{"formula": "Al1 In1 O3", "sg": "R-3c", "xc": "r2SCAN meta-GGA", "electron effective mass [electron masses]": 0.31}
{"formula": "B2 Mg1 O6 Sr2", "sg": "C2/m", "xc": "DFT (PBE)", "electron effective mass [electron masses]": 0.49}
{"formula": "Ca6As2Cl3Br3", "sg": "Pmmm", "case": "-4.5% biaxial strain in the (001) plane, other dimensions held", "xc": "DFT (PBEsol)", "electron effective mass [electron masses]": 0.32}
{"formula": "RbSnBr3", "sg": "Pm-3m", "xc": "r2SCAN meta-GGA", "electron effective mass [electron masses]": 0.12}
{"formula": "Si2GeO6", "sg": "C222", "xc": "DFT (PBE)", "electron effective mass [electron masses]": 0.54}
{"formula": "rorisite (CaFCl)", "xc": "DFT (PBE)", "electron effective mass [electron masses]": 0.71}
{"formula": "Ga1 In3 P4", "sg": "R3m", "case": "-1.5% uniaxial strain along [0001]", "xc": "DFT-LDA", "electron effective mass [electron masses]": 0.08}
{"formula": "Rb4 S4 Sn1", "sg": "P-43m", "xc": "DFT (PBEsol)", "electron effective mass [electron masses]": 0.42}
{"formula": "F1 K3 Te1", "sg": "Pm-3m", "case": "+1.2% biaxial strain in the (001) plane", "xc": "TASK", "electron effective mass [electron masses]": 0.44}
{"formula": "Al1 N2 Y1", "sg": "R-3m", "xc": "DFT (PBEsol)", "electron effective mass [electron masses]": 0.31}
{"formula": "Ga3 In1 Se4", "sg": "P3m1", "xc": "PBEsol+D3", "electron effective mass [electron masses]": 0.09}
{"formula": "Al1 O6 Sc1 Y2", "sg": "P4/mmm", "xc": "DFT (PBEsol)", "electron effective mass [electron masses]": 0.48}
{"formula": "Cd1 Cu4 Mg1 Se8 Si2", "sg": "Pm", "case": "+1% biaxial strain in the (001) plane", "xc": "DFT (PBE)", "electron effective mass [electron masses]": 0.11}
{"formula": "Li2 Nb1 O6 Ta1", "sg": "C2", "case": "-0.5% uniaxial strain along [001]", "xc": "DFT (PBEsol)", "electron effective mass [electron masses]": 1.61}
{"formula": "Hf1 Se8 Si2 Zr1", "sg": "C222", "xc": "DFT (PBE)", "electron effective mass [electron masses]": 0.53}
{"formula": "C6 Si5 Zr1", "sg": "P31m", "xc": "DFT (PBE)", "electron effective mass [electron masses]": 0.59}